Simulation summary

monoclinic HfO₂ in No. 14, Pd substitutional on Hf, most stable geometry for each charge state; DD-r²SCAN (remark: not checked against measurements); lowest of the three principal elastic dipole components, charge -2, Fermi level pinned to the VBM (positive = lattice dilation) 1.0 eV; intermediate principal component of the defect elastic dipole in charge state -2, Fermi energy at the valence-band maximum, positive for a defect that expands the host 8.7 eV; largest eigenvalue of the defect force-dipole tensor at charge -2, with the Fermi level at the valence band edge (positive when the defect expands the lattice) 14.0 eV
4H-SiC in No. 186, complex formed by a Si-site vacancy and a Te substitutional on Si, most stable configuration on the diffusion path; GGA-PBEsol (remark: not checked against measurements); lowest of the three principal elastic dipole components, charge -2, Fermi level pinned to the VBM (positive = lattice dilation) -7.7 eV; intermediate principal component of the defect elastic dipole in charge state -2, Fermi energy at the valence-band maximum, positive for a defect that expands the host 6.3 eV; largest eigenvalue of the defect force-dipole tensor at charge -2, with the Fermi level at the valence band edge (positive when the defect expands the lattice) 16.8 eV